First-principles data

compound	space group	case	method	remark	result
CuGaCl4	Cmmm	P = 2 GPa	PBEsol	-	unit cell dimension a 7.787 Å; b-axis lattice constant 8.459 Å; c lattice constant 3.519 Å; mass density 3.941 g cm⁻³; mean distance to the closest neighbouring atom 2.359 Å; shortest Cu nearest-neighbour distance 2.356 Å
Ge2Bi2Te5	Cm	+1% biaxial strain in the (010) plane	optB88-vdW	-	atomic volume 35.4 Å³/atom
SnSe2	P63/mmc	-	r2SCAN+rVV10	-	DOS near E_F (about ±0.2 eV) 0.372 states/eV per atom; relative energy (octahedral 1T polymorph taken as zero) 269.2 meV per atom
Na2FeO3	Cmc21	-	PBEsol	-	atomic volume 14.0 Å³/atom
AuCu3-type LuGa3	-	-	PBE+D3(BJ)	-	DOS near E_F (about ±0.2 eV) 0.380 states/eV per atom; average Fermi velocity 8.049 10⁵ m/s
Mg3ZnO4	P4/mmm	-	PBEsol	-	C33 289.0 GPa; C44 126.6 GPa; Poisson's ratio from the Hill-averaged bulk and shear moduli 0.230; polycrystalline P-wave velocity 8.413 km s⁻¹; shear sound speed (polycrystalline) 4.985 km s⁻¹; θ_D from the mean sound velocity 777.6 K
MnTe2	Pa-3	(110) in-plane biaxial strain of +3%	LAK	-	magnetic moment 1.23 μB/atom
NbSiC2	P63mc	-	PET-OMAD-S (machine-learned potential)	-	lowest zone-centre optic mode frequency (negative when imaginary) 66.80 cm-1
CaPdOS	Pmmm	-	PBE	-	mass density 4.542 g cm⁻³; mean distance to the closest neighbouring atom 2.303 Å; unit cell dimension a 3.700 Å; b-axis lattice constant 4.109 Å; c lattice constant 4.679 Å; ⟨d⟩ from the Pd site to its 4 NNs 2.197 Å
Ti3In2Ga3	P-6m2	-	PET-OMat-S (machine-learned potential)	-	Voigt–Reuss–Hill shear modulus 27.66 GPa; modulus of elasticity (Hill average) 74.26 GPa; C11 98.22 GPa; C12 67.58 GPa; C13 58.75 GPa; C33 146.2 GPa
YReFe2Si2	Cmmm	-	PBE	-	atomic volume 15.0 Å³/atom
ReMoSe4	Pmma	P = 2 GPa	optB88-vdW	-	DOS near E_F (about ±0.4 eV) 0.412 states/eV per atom
Li2VNbO6	P4/m	on the lattice of Li2TaNbO6	PBEsol	-	mean distance to the closest neighbouring atom 2.022 Å; ⟨d⟩ from the V site to its 6 NNs 1.913 Å
NbWO4	Cmmm	-	WC	-	DOS near E_F (about ±0.2 eV) 0.473 states/eV per atom
Sr2LaMn3O9	C2/m	-	PBE+U	-	magnetic moment 0.67 μB/atom
PbSi4C5	R3m	-	LDA	-	direction-averaged hole mass m_h (harmonic mean) 0.614 m_0
LiScSTe	Pmm2	-	PBEsol	-	lowest zone-centre optic mode frequency (negative when imaginary) 74.57 cm-1
TaRu3	Pm-3m	-	MACE-MPA-0 (machine-learned potential)	-	bulk elastic modulus 259 GPa
WMoTe4	P-6m2	-	optB88-vdW	doubtful	average electron effective mass 0.88 m_0
HfTi2ZrSi4	Pmmm	keeping the HfTi2VSi4 lattice	PBE	-	DOS near E_F (about ±0.2 eV) 0.517 states/eV per atom
SnSi7	R3m	-	MACE-MPA-0 (machine-learned potential)	-	atomic volume 22.2 Å³/atom
Ga4Sb3As	Cm	(001) in-plane biaxial strain of +2%	MACE-MPA-0 (machine-learned potential)	-	energy relative to the unstrained structure 6.280 meV per atom; average in-plane normal stress (+ tensile, − compressive) 1.740 GPa
SnHgSeTe	Pm	+0.8% biaxial strain in the (100) plane	rVV10	doubtful: the k-mesh, or the interpolation on it, may be too coarse	DOS near E_F (about ±0.2 eV) 0.435 states/eV per atom
BaMgTe2O7	Ama2	uniaxially strained by -3% along [100]	r2SCAN	doubtful	direction-averaged hole mass m_h (harmonic mean) 1.517 m_0
GaAlNP	Pmm2	-	LDA	-	atomic volume 14.9 Å³/atom
Fe3Co3S8	R-3m	+3% equibiaxial strain in (0001), other strain components zero	PBE	doubtful	mean distance to the closest neighbouring atom 2.208 Å; shortest S nearest-neighbour distance 2.149 Å; longest S–X distance (X = first-shell neighbor) 2.345 Å
Hg5SSe4	R3m	uniaxially strained by +2% along [0001]	PBEsol	-	energy relative to the unstrained structure 2.108 meV per atom; applied uniaxial stress (σ > 0 for tension) 1.228 GPa
KScSn2O6	Amm2	P = 10 GPa	r2SCAN	-	direction-averaged hole mass m_h (harmonic mean) 1.575 m_0
La2FeAlO6	P4/mmm	at 4.5 GPa	RPBE	-	DOS near E_F (about ±0.2 eV) 0.272 states/eV per atom; electron spin polarization in an energy window around E_F -55.89 %
MgCu2SnS4	I-4	-0.75% uniaxial strain along [001]	PBEsol	-	avg. transverse strain ε_T 0.309 %
InGa2P2Bi	P3m1	-	PBEsol	-	mass density 5.715 g cm⁻³; mean distance to the closest neighbouring atom 2.434 Å; unit cell dimension a 4.150 Å; c lattice constant 10.23 Å; ⟨d⟩ from the P site to its 4 NNs 2.475 Å
Sc3AlN	Pm-3m	-	LDA	-	formation energy from the elements -1.40 eV atom⁻¹